At the DFT (PBE) level, the Sr₂TiSnO₆ (100) surface in P4/mbm, No. 127 (5.7 Å thick film) shows a surface energy per unit area of 0.79 J m-2.
According to DFT (PBE), the WTi₃C₄ (11-20) surface in R-3m, No. 166 (7.7 Å thick film) has a surface energy per unit area of 3.26 J m-2.
According to DFT (PBEsol), the MnVC₂ (11-20) surface in P-6m2, No. 187 (8.0 Å thick film) (remark: doubtful) has a surface energy per unit area of 3.36 J m-2.
According to RPBE, the PdNiGe (100) surface in P4/nmm, No. 129 (9.1 Å thick film) (remark: doubtful: it includes the strain energy of another functional's geometry) has a surface energy per unit area of 1.37 J m-2.
According to DFT (PBE), the (001) surface of rock-salt BaSe in Fm-3m (10.0 Å film) has a surface energy per unit area of 0.29 J m-2.
According to r2SCAN+D4, the InGa₂AsSb₂ (11-20) surface in P3m1, No. 156 (4.4 Å thick film) (remark: doubtful: it includes the strain energy of another functional's geometry) has a surface energy per unit area of 0.46 J m-2.
According to PET-OMat-S (machine-learned potential), the (101) surface of Ni₂B (dinickel boride) in I4/mcm, No. 140 (4.8 Å thick film) has a surface energy per unit area of 2.25 J m-2.
At the MACE-MPA-0 (machine-learned potential) level, the body-centered tetragonal indium metal (001) surface (13.9 Å thick film) (remark: doubtful) shows a surface energy per unit area of 0.36 J m-2. Experimentally, In (I4/mmm) has a mean surface energy of 0.63 J/m² (generally measured just below melting point).
At the r2SCAN meta-GGA level, the Ti₄CN₃ (010) surface in C2/m, No. 12 (7.5 Å thick film) (remark: doubtful: it includes the strain energy of another functional's geometry) shows a surface energy per unit area of 3.21 J m-2.
At the PW91 level, the EuPd₂Si₂ (100) surface in I4/mmm, No. 139 (4.2 Å thick film) (remark: doubtful: it includes the strain energy of another functional's geometry) shows a surface energy per unit area of 1.06 J m-2.
At the DFT (PBEsol) level, the ZnSnCTe (11-20) surface in R3m, No. 160 (3.8 Å thick film) shows a surface energy per unit area of 0.50 J m-2.
According to PET-OMat-S (machine-learned potential), the Ca₃S₂Se (11-20) surface in P-6m2, No. 187 (8.0 Å thick film) has a surface energy per unit area of 0.71 J m-2.
At the DFT (PBE) level, the Hf₂ZrC₃ (10-10) surface in P-3m1, No. 164 (5.7 Å thick film) shows a surface energy per unit area of 3.78 J m-2.
At the DFT (PBEsol) level, the GeSiO₄ (010) surface in P2₁/c, No. 14 (4.4 Å thick film) (remark: doubtful: it includes the strain energy of another functional's geometry) shows a surface energy per unit area of 1.09 J m-2.
According to PET-OMat-S (machine-learned potential), the (10-10) surface of Ga3ScAl2N6 in P31m (14.6 Å film) has a surface energy per unit area of 1.91 J m-2.
At the PET-OMAD-S (machine-learned potential) level, the (001) surface of GaAl2 in Immm (8.7 Å film) shows a surface energy per unit area of 1.04 J m-2.
According to r2SCAN meta-GGA, the Na₂PtH₆ (111) surface in Fm-3m, No. 225 (12.5 Å thick film) has a surface energy per unit area of 0.22 J m-2.
According to MACE-MPA-0 (machine-learned potential), the trigonal tellurium (0001) surface (6.0 Å thick film) (remark: doubtful) has a surface energy per unit area of 0.27 J m-2.
At the DFT (PBEsol) level, the ZrPtSi₂ (100) surface in Pmn2₁, No. 31 (8.1 Å thick film) shows a surface energy per unit area of 1.38 J m-2.
According to DFT (PBEsol), the (100) surface of Pt2GeSi in Pmn21 (5.5 Å film) (remark: doubtful: it includes the strain energy of another functional's geometry) has a surface energy per unit area of 1.62 J m-2.
At the PET-OMAD-S (machine-learned potential) level, the (10-11) surface of SrAl2Si2 in P-3m1 (13.1 Å film) shows a surface energy per unit area of 1.02 J m-2.
At the DFT (PBE) level, the (100) surface of Ga5P3As2 in I-4m2 (5.9 Å film) shows a surface energy per unit area of 0.71 J m-2.
At the SevenNet-l3i5 (machine-learned potential) level, the δ′-dititanium nitride (001) surface (8.8 Å thick film) shows a surface energy per unit area of 1.61 J m-2.
According to PET-OMat-S (machine-learned potential), the (10-10) surface of SrAs in P-62m (7.1 Å film) has a surface energy per unit area of 0.71 J m-2.